DFT results

According to r2SCAN+rVV10, YCo2Ge2 in I4/mmm, no. 139 has a density of states within about 0.2 eV of the Fermi energy of 0.503 states/eV per atom.

At the DFT-r2SCAN level, a neutral missing oxygen atom in K2Sc2As2O in I4/mmm, no. 139 (35-atom supercell) shows a mean outward NN displacement Δr around the defect of 0.121 Å and a max. displacement of host atoms of 0.122 Å.